{"formula": "bare Mo(110) surface", "case": "band of the antisymmetric Mo-O stretch of O bonded to C and three Mo (mixed with the skeletal bend at Mo bonded to 10 Mo and O; one mode per cell) at the reacting site before the step OMe* + H* → MeOH (earlier: MeOH dissociates at a bond to H), simulation cell of 1.1 nm²", "xc": "r²SCAN+rVV10", "remark": "such values missed their lab check in r2SCAN+rVV10", "harm. freq. [1/cm]": 339, "harmonic vibrational frequency upon H-to-D isotopic substitution [1/cm]": 326}
{"formula": "amorphous gallium zinc oxide with an atomic Ga:Zn ratio of 1:5", "case": "O atom (bonded to 1 Ga and 2 Zn; 2.68 Å from the defect) at an O vacancy (charge 0; the missing O was bonded to 4 Zn; nearest metals Zn at 1.5 Å, Zn at 1.7 Å, Zn at 2.4 Å, Zn at 2.9 Å and Zn at 3.0 Å)", "xc": "r²SCAN", "remark": "such values missed their lab check; a learned potential made the glass; includes a lasting rearrangement of the glass", "C_Q (e²qQ/h) of ¹⁷O [MHz]": 5.05, "EFG tensor asymmetry": 0.31}
{"formula": "the (-201) surface of β (C2/m) Ga2O3", "case": "with water at a chemical potential of -1.0 eV from a free molecule's energy at 0 K, lowest termination found", "xc": "r²SCAN+rVV10", "remark": "this method missed its lab check", "surface energy [J/m²]": 0.81}
{"formula": "monoclinic HfO2", "case": "Fe at the Hf position, optimal growth conditions for doping, Fe at -2.59 eV and Hf at -9.21 eV on a chemical-potential scale where the pure elements are 0", "xc": "r²SCAN with HSE06 band edges", "remark": "the defect may not keep this charge in a larger cell; an unsure finite-size correction; not checked against measurements", "energy of formation for net charge -4 with the electron chemical potential at the VBM [eV]": 18.94}
{"formula": "zinc-blende InP", "sg": "F-43m", "case": "In on P's site, charge +3, spin 1/2, about Cs symmetry, nucleus: P with 4 In at 2.56 to 2.60 Å, 3.31 Å from the atom with the most spin, mean of 2 alike", "xc": "r²SCAN on HSE06 geometries", "remark": "this charge is never the stable one", "local spin population from Voronoi analysis [electrons]": 0.078}
{"formula": "Zr(CH3CH(CH2)CH3)Br3* -> ZrBr3* + CH3CH(CH2)CH3* on D023-ZrAl3(110), Al terminated", "xc": "rev-vdW-DF2", "remark": "this method puts whole depositions too far uphill", "reaction energy E_rxn, non-interacting separate adsorbates [eV]": 0.31}
{"formula": "layered hexagonal AlN co-doped with 12.5 cat% Ga and 12.5 cat% Y, held flat", "case": "zero stress, one Al36Ga6Y6N48 special quasirandom structure (SQS)", "xc": "r²SCAN+rVV10", "effective CN of N": 4.2, "mean interatomic distance from N to its bonded neighbors [angstrom]": 1.978}
{"formula": "monoclinic ZrO2", "sg": "P21/c", "case": "interstitial Co, in the lowest form on its migration path", "xc": "r²SCAN", "remark": "a rival form or path lies close; not checked against measurements", "relaxation volume for q = +3, E_F at the VBM [Å^3]": 6.6, "defect relaxation volume in charge state +3 at E_F = E_CBM [Å^3]": 7.0}
{"formula": "amorphous indium zinc oxide with an atomic In:Zn ratio of 1:2", "case": "Zn atom (with a share of the trapped electrons; neighbours O at 1.89, 2.05 and 2.07 Å; nearest metal In at 2.46 Å; 3.06 Å from the defect) at an O vacancy holding one H (charge -1; as H on metal; the missing O was bonded to 3 Zn; nearest metals Zn at 1.7 Å, Zn at 1.7 Å, Zn at 2.8 Å, Zn at 3.1 Å and In at 3.1 Å)", "xc": "HSE06 ΔSCF on r²SCAN geometries", "remark": "not checked against measurements; a learned potential made the glass; it may ionize in a larger cell; metals trap two of the electrons, and in HSE06 such forms are almost never as stable as charge +1; includes a lasting rearrangement of the glass; without the cell's charged background, about 0.2 eV higher per unit of positive charge", "core-electron binding energy shift ΔCEBE of Zn 2p from the Zn mean in the defect-free film [eV]": -0.47}
{"formula": "intermediate of the gas-phase oxidative addition Ru(chd)(CO)2 + PH3 → RuH(PH2)(chd)(CO)2", "case": "singlet, with both the old and the new bonds; chd: 1,3-cyclohexadiene", "xc": "ωB97M-V//ωB97X-D3(BJ)", "remark": "not checked against measurements", "enthalpy change from the free reactants at 298 K [kJ/mol]": -66.6}
{"formula": "(101) surface of α-cristobalite SiO2 with 4.9 Q³ silanols per nm²", "case": "reaction O-AlEt2* + H2 → O-AlHEt* + C2H6 (co-reactant's ligand exchange; following O-H* + AlEt3 → O-AlEt2* + C2H6; the grafted Al is bonded to one O and one OH of the surface), simulation cell of area 1.63 nm²", "xc": "transition-state theory on HSE06-D3(BJ)//r²SCAN+rVV10", "remark": "r2SCAN+rVV10 missed its lab check on barriers", "log10 of the reaction rate per free site (s⁻¹) from the gas phase at 1 Torr and 100 °C": -15.8, "log10 of the reaction rate per free site (s⁻¹) from the gas phase at 1 Torr and 200 °C": -11.3, "log10 of the reaction rate per free site (s⁻¹) from the gas phase at 1 Torr and 300 °C": -8.5, "log10 of the reaction rate per free site (s⁻¹) from the gas phase at 1 Torr and 400 °C": -6.4}
{"formula": "reaction Al(iPr-amd)I2* → AlI2* + iPr-amd* on Al/Cu-terminated θ-CuAl2(101)", "case": "iPr-amd: N,N'-diisopropylacetamidinate", "xc": "rev-vdW-DF2", "remark": "this method missed its lab check", "forward activation barrier from the adsorbed reactant [eV]": 0.34, "E_TS relative to the gas-phase reactant [eV]": -1.01}
{"formula": "OH-functionalized 4H-SiC(0001) with one group per top-layer Si atom", "case": "gain peak (mostly the O-H stretch of hydrogen-bonded OH bonded to Si; the 2nd highest in wavenumber of 3 such) in the infrared difference spectrum (after less before, reacting groups only, field normal to the surface, 20 cm-1 line width) of the step O-H* + HfCl4 → O-HfCl3* + HCl, simulation cell of 1.0 nm²", "xc": "r²SCAN+rVV10", "remark": "not checked against measurements; an idealized termination; the product may have lower forms", "increase in infrared intensity per cell (equivalent single line of the same height) [km/mol]": 230}
{"formula": "Ce_Sr-doped cubic SrTiO3 (Pm-3m) at 6.25% Sr-site occupancy (1.0×10^21 cm^-3)", "case": "neutral dopants in a periodic supercell, undoped r2SCAN lattice parameters, without SOC", "xc": "LAK on r²SCAN geometries", "remark": "not checked against measurements; forms that distort the whole host were lower", "magnetic moment per dopant atom [Bohr magnetons]": 0.95, "atom-resolved magnetic moment M(Ce) [Bohr magnetons]": 0.98, "magnetic moment μ_NN on the neighbors of Ce [Bohr magnetons]": -0.01}
{"formula": "interstitial H in amorphous In-Ga-Zn oxide (In:Ga:Zn = 1:1:4)", "case": "156-atom sample no. 2, Fermi level at the conduction band minimum, against ½H2", "xc": "HISS", "remark": "a learned potential made the glass; the activation energy is too high, to judge by measurements", "combined formation (lowest) and long-range migration energy, E_f + E_b, in the +1 charge state [eV]": 0.36}
{"formula": "pristine bixbyite Sc2O3(111) surface", "case": "reaction Sc* + CH3COOH(g) → Sc(CH3COO)* + H* (on O) at a top Sc atom (originally bonded to 5 O), cell area 1.67 nm²", "xc": "ωB97M-V//r²SCAN+rVV10", "remark": "not checked against measurements; a state may be metastable", "reaction energy of the ligand uptake step [eV]": -2.49}
{"formula": "SiCl3OCH3 + CH3OH → SiCl2(OCH3)2 + HCl TS (protolysis, gas phase)", "case": "along the singlet reaction coordinate", "xc": "ωB97X-D3(BJ)", "interatomic distance R(Si-Cl) of the cleaving bond [angstrom]": 2.56, "Mayer bond order (MBO) of the Si–Cl bond being broken": 0.53, "interatomic distance R(H-O) of the cleaving bond [angstrom]": 1.04, "Mayer bond order (MBO) of the H–O bond being broken": 0.69, "d(Si–O) of the forming bond [angstrom]": 1.78, "MBO(Si···O) for the bond being formed": 0.80}
{"formula": "In-Ga-Zn oxide (amorphous, 1:3:6 metal atomic ratio)", "case": "Zn atom (with a share of the trapped electrons; neighbours O at 1.94, 1.94 and 2.37 Å; nearest metal Ga at 2.36 Å; 1.82 Å from the defect) at an O vacancy with one H 4.0 Å away (charge -1; as H on metal; the missing O was bonded to 2 Ga and 2 Zn; the metals nearest to the vacant site are Ga at 1.3 Å, Zn at 1.8 Å, Zn at 2.0 Å, Zn at 3.1 Å and Ga at 3.6 Å)", "xc": "r²SCAN", "remark": "not checked against measurements; a learned potential made the glass; metals trap two of the electrons, and in HSE06 such forms are almost never as stable as charge +1; includes a lasting rearrangement of the glass; without the cell's charged background, about 0.2 eV higher per unit of positive charge; with the core hole its sign may differ", "initial-state contribution to the Zn 1s binding energy shift from the average over Zn atoms in the defect-free film [eV]": 0.92, "initial-state Zn 1s core-level shift (CLS) from the same atom's binding energy in the pristine structure [eV]": 0.56}
{"formula": "interstitial C near the interface of SiO2 on 4H-SiC(11-20)", "case": "1.3 Å into the amorphous SiO2 from interface 2, bonded to 1 C + 1 H + 1 O + 1 Si at charge +2, bonded to 1 O + 2 Si at charge -2", "xc": "HSE", "remark": "one site in one model; the defect moves or rebonds away from this site; this method missed its lab check", "A_iso(C-13) at the site of maximum spin density, q = +1 [MHz]": 23.0}
{"formula": "the reaction SiH4* → SiH3* + H* on Ni/Si-terminated NiSi(111) precovered with 1.9 (EtCp) per nm²", "case": "1.54 nm² cell", "xc": "r²SCAN+rVV10//rev-vdW-DF2", "remark": "the same calculation in rev-vdW-DF2 missed its lab check on clean surfaces' barriers; the saddle has no imaginary mode on a rigid slab", "activation energy of the reverse reaction from the separately adsorbed products [eV]": 1.49, "E_TS relative to the gas-phase reactant [eV]": -0.18}
{"formula": "intact Si–O bond close to the interface of SiO2 on Si0.75Ge0.25(001) strained to the Si lattice", "case": "0.6 Å into the Si0.75Ge0.25 from interface 1, total charge 0, reaction: Si-O + NH3 → Si-NH2 + H-O", "xc": "RPBE", "remark": "one path at one site in one model; the bonds that change differ from those named; not checked against measurements", "energy of the reaction-path starting point relative to the neutral site and NH3 at infinite separation [eV]": 1.14, "relative energy of the transition state (zero: separated neutral site and NH3 gas molecule) [eV]": 2.93, "E_FS − E(site⁰) − E(NH3, gas) [eV]": 2.75}
{"formula": "amorphous gallium zinc oxide with an atomic Ga:Zn ratio of 2:1", "case": "H atom (neighbours Ga at 1.55 Å (which has 3 O), Ga at 2.17 Å (4 O); nearest O at 2.42 and 2.63 Å) at an O vacancy with one H 3.4 Å away (charge +1; as H on metal; the missing O was bonded to 2 Ga and 1 Zn; the metals nearest to the vacant site are Ga at 1.7 Å, Ga at 2.0 Å, Zn at 2.1 Å, Ga at 3.3 Å and Zn at 3.4 Å)", "xc": "r²SCAN", "remark": "such values missed their lab check, which had only other elements; a learned potential made the glass", "²H quadrupole coupling constant C_Q [MHz]": 0.074, "EFG tensor asymmetry": 0.16}
{"formula": "the reaction CH2CH* → CH2* + CH* on Al-terminated Ni2Al3(10-11)", "xc": "rev-vdW-DF2", "length of the breaking C-C bond at the TS [angstrom]": 2.40, "TS imaginary mode frequency with a frozen slab (absolute value) [1/cm]": 317, "net Bader charge on the adsorbate in the activated complex [e]": -2.69, "change in forward activation energy on including zero-point energy [eV]": -0.09}
{"formula": "gaseous SiMe3(NCO)", "case": "name: (isocyanato)trimethylsilane", "xc": "G0W0@ωB97X-D3(BJ)//ωB97X-D3(BJ)", "binding energy of the occupied level numbered 1 from the HOMO, degenerate sets counted once [eV]": 10.7, "binding energy of the occupied level numbered 2 from the HOMO, degenerate sets counted once [eV]": 11.9, "binding energy of the occupied level numbered 3 from the HOMO, degenerate sets counted once [eV]": 13.9, "binding energy of the occupied level numbered 4 from the HOMO, degenerate sets counted once [eV]": 13.9, "binding energy of the occupied level numbered 5 from the HOMO, degenerate sets counted once [eV]": 14.2, "binding energy of the occupied level numbered 6 from the HOMO, degenerate sets counted once [eV]": 14.7}
{"formula": "SiH3SiH2SiH2 adsorbed on Ru/Si-terminated CsCl-type RuSi(110) precovered with 3.1 PF3 per nm²", "case": "A = 0.97 nm²", "xc": "rev-vdW-DF2", "remark": "this method missed its lab check on clean surfaces; an adsorbate has partly split", "formation energy referenced to gas-phase SiH4 and H2 [eV]": -2.22, "adsorption energy relative to that on the clean surface (positive = destabilized) [eV]": 1.11}
{"formula": "amorphous indium gallium oxide with an atomic In:Ga ratio of 1:2", "case": "O atom (neighbours Ga at 1.79 Å (which has 4 O), Ga at 1.91 Å (5 O), In at 2.11 Å (5 O), In at 2.51 Å (6 O); 2.61 Å from the defect) at interstitial H (charge -1; as H on metal; nearest metals Ga at 1.6 Å, In at 2.5 Å, Ga at 2.7 Å, Ga at 2.8 Å and In at 3.5 Å)", "xc": "LAK on r²SCAN geometries", "remark": "such values missed their lab check; a learned potential made the glass; usually not the lowest form at this charge; includes a lasting rearrangement of the glass", "C_Q (e²qQ/h) of ¹⁷O [MHz]": 2.81, "EFG tensor asymmetry": 0.77}
{"formula": "clean RuAl(110) surface", "case": "ordered monolayer of the phosphonic acid C6H6F9O3P (R-PO(OH)2 → RPO3H* + ½ H2, R = 1H,1H,2H,2H-perfluorohexyl), 2.28 molecules/nm², 2 per cell", "xc": "rev-vdW-DF2", "remark": "this kind of calculation missed its lab check; r2SCAN+rVV10's magnetism here may be an artefact; such tilts were far too large", "tail tilt ⟨θ⟩ from the surface normal [°]": 65}
{"formula": "gallium arsenide (GaAs)", "case": "antisite Ga on the As sublattice neighboring antisite As on the Ga sublattice, charge 0, atom: Ga with 3 Ga at 2.38 to 2.39 Å and 1 As at 2.49 Å, part of the defect", "xc": "r²SCAN ΔSCF", "remark": "such values missed their lab check, which had only other elements; one k-point can split like atoms by about 0.3 eV", "ΔBE(Ga 2p) vs. defect-free bulk [eV]": -1.13, "Ga 2p initial-state CLS vs. defect-free bulk [eV]": -0.87, "final-state term of the Ga 2p CLS (referenced to the defect-free bulk) [eV]": -0.26}
{"formula": "β-ZrF4(100) with one added ZrF4 unit", "case": "reaction Zr* + 4 F* + 3 Si(CH3)3(OCH3)(g) → ZrF(OCH3)3(g) + 3 SiF(CH3)3(g) at the added Zr atom (originally bonded to 6 F), 1.54 nm² cell", "xc": "RPBE//r²SCAN+rVV10", "remark": "r2SCAN+rVV10 missed its lab check on which materials etch", "overall reaction energy per atom removed [eV]": -0.56}
{"formula": "tetragonal rutile O2Sn", "case": "Bi at the Sn position, lowest-energy configuration for each charge state", "xc": "r²SCAN", "remark": "the supercell may bias an open shell's anisotropy; not checked against measurements", "dE_f/dε for biaxial strain in the (001) plane, tension positive, q = 0 [meV/%]": -112, "slope of defect formation energy vs. axial tensile strain, uniaxial stress in the [100] direction, q = 0 [meV/%]": -22}
{"formula": "unpassivated (001) face of β-Mo2N", "case": "ordered monolayer of the thiol C12H26S (R-SH → RS* + ½ H2, R = dodecyl), 3.69 molecules/nm², 2 per cell", "xc": "BEEF-vdW on rev-vdW-DF2 geometries", "remark": "not checked against measurements; r2SCAN+rVV10's magnetism here may be an artefact; the uncoated surface has a lower, rebuilt form", "energy change per molecule on reaction of the gas with the uncoated surface (negative if energy is released) [eV]": -2.53}
{"formula": "Hf0.5Zr0.5O2:(Sc,W) in the polar Pca2₁ phase, on 6.25% and 3.12% of cation sites respectively", "case": "zero stress, single Zr15Hf14Sc2WO64 SQS, lowest-energy unconstrained switching path found, 32 f.u. reversed", "xc": "r²SCAN+rVV10", "remark": "not checked against measurements", "polarization reversal barrier [meV per formula unit]": 45.3}